{"compound": "YPdAs", "space_group": "P63/mmc, No. 194", "method": "r2SCAN", "absorption of a small sphere in water (400 to 700 nm) [μm²/μm³]": 15, "absorption of a small sphere in water (700 to 1350 nm) [μm²/μm³]": 2.7}
{"compound": "C8H7ClO2Ru", "space_group": "P21/c", "method": "r2SCAN+rVV10", "formation energy [eV/atom]": -0.27}
{"compound": "Mg2Pt3In", "space_group": "Cmmm, No. 65", "method": "r2SCAN", "shear modulus [GPa]": 70.3, "Young's modulus [GPa]": 183, "Poisson ratio": 0.30, "density [g/cm³]": 12.8, "hydrostatic bulk modulus [GPa]": 151, "universal anisotropy index": 0.31}
{"compound": "Ta3Al2C", "space_group": "P4132, No. 213", "method": "r2SCAN", "quadrupole coupling size (Al) [MHz]": 4.15, "highest NQR line (Al) [MHz]": 1.24, "field gradient Vzz (C) [×10²¹ V/m²]": -0.77, "field gradient's asymmetry (C)": 0.00}
{"compound": "AgAu4Zn15", "space_group": "P4/mmm, No. 123", "method": "r2SCAN", "reflectance (450 nm) [%]": 79, "reflectance (550 nm) [%]": 82, "reflectance (633 nm) [%]": 84, "reflectance (650 nm) [%]": 84}
{"compound": "Zr3TaTe8", "space_group": "R-3m, No. 166", "method": "r2SCAN+rVV10", "quadrupole coupling size (Ta) [MHz]": 1168, "highest NQR line (Ta) [MHz]": 250}
{"compound": "Na2Tl2B10O17", "space_group": "C2/c, No. 15", "method": "r2SCAN", "elastic constant (C46) [GPa]": -11.7}
{"compound": "NbAt4", "space_group": "C2/m, No. 12", "method": "r2SCAN+rVV10", "formation energy [eV/atom]": -0.31}
{"compound": "Rb3TaS4", "space_group": "Pnma, No. 62", "method": "r2SCAN+rVV10", "shear modulus [GPa]": 8.8, "Young's modulus [GPa]": 23.1, "Poisson ratio": 0.31, "density [g/cm³]": 3.73, "hydrostatic bulk modulus [GPa]": 20.0, "universal anisotropy index": 0.19}
{"compound": "BaRhZn4", "space_group": "Pmma, No. 51", "method": "r2SCAN", "plasma frequency [eV]": 3.79, "rms Fermi velocity [×10⁵ m/s]": 4.71, "resistivity times mean free path [×10⁻¹⁶ Ω m²]": 17.8, "lowest plasma frequency [eV]": 2.95, "highest plasma frequency [eV]": 4.38, "resistivity times mean free path along best axis [×10⁻¹⁶ Ω m²]": 14.3}
{"compound": "Hf2AlB6", "space_group": "P6/mmm", "method": "r2SCAN", "absorption of a small sphere in water (400 to 700 nm) [μm²/μm³]": 13, "absorption of a small sphere in water (700 to 1350 nm) [μm²/μm³]": 6.8}
{"compound": "LaPdCuSi2", "space_group": "I-4m2, No. 119", "method": "r2SCAN", "quadrupole coupling size (Pd) [MHz]": 10.4, "highest NQR line (Pd) [MHz]": 3.13, "field gradient Vzz (Cu) [×10²¹ V/m²]": -0.22, "field gradient's asymmetry (Cu)": 0.00, "quadrupole coupling size (Cu) [MHz]": 1.15, "highest NQR line (Cu) [MHz]": 0.576}